Task: estimate the LDA result for polar orthorhombic (Pca21) ZrO2 with Ga on 6.25% of the cation sites and Ta on 6.25% of the cation sites (all stresses relaxed to zero, one SQS model Zr28Ga2Ta2O64, homogeneous (not domain-wall) switching with polar and spacer layers swapped) (remark: not checked against measurements).
Answer: energy of the polarization-reversed state with respect to the starting state, for a fixed dopant arrangement 8.6 meV per formula unit and ferroelectric polarization Ps along c, half of the total reversal 2P_s 52.2 μC/cm²

Task: estimate the r2SCAN+rVV10 result for a free-standing (111) film of 5 cation layers cut from non-polar orthorhombic (Pbcn) HfO2 (indexed on a 4.9 × 5.7 × 5.2 Å cell, with 2 × (O replaced by NH) on each face per 48 Å² cell) (remark: not checked against measurements; it may have no barrier to the lower form; sensitive to the arrangement of H; only metastable).
Answer: effective coordination number in cation layer 1, counted from the surface with the higher vacuum level 4.8, effective coordination number in cation layer 2, counted from the surface with the higher vacuum level 5.9, effective coordination number in cation layer 3, counted from the surface with the higher vacuum level 5.9, effective coordination number in cation layer 4, counted from the surface with the higher vacuum level 5.8 and effective coordination number in cation layer 5, counted from the surface with the higher vacuum level 5.5

Task: estimate the HISS result for H interstitial in 4:1:1 (In:Ga:Zn) amorphous In-Ga-Zn oxide (averaged across samples) (remark: a learned potential made the glass; the activation energy is too high, to judge by measurements).
Answer: long-range migration enthalpy Em from the ground-state site, q = +1 1.58 eV

Q: What does r2SCAN give for a free-standing 1.24 nm thick (100) film of CoSi2 in Fm-3m (9 atomic layers, both faces Si-terminated, with 7.1 N atoms/nm² adsorbed in an ordered layer on the top face)?
A: The N height above the topmost atom of the film is 0.85 Å and the shortest N(ads)–Si interatomic distance is 1.77 Å.